We ran DFT-r2SCAN on the Ag-Sn compound Ag3Sn in I4/mmm, no. 139 and found that its ε2 at 0.5 eV excluding the intraband (Drude) term is 59, its ε2 at 0.75 eV excluding the intraband (Drude) term is 43, its ε2 at 1 eV excluding the intraband (Drude) term is 26, its ε2 at 1.25 eV excluding the intraband (Drude) term is 18, its ε2 at 1.5 eV excluding the intraband (Drude) term is 15 and its ε2 at 2 eV excluding the intraband (Drude) term is 15.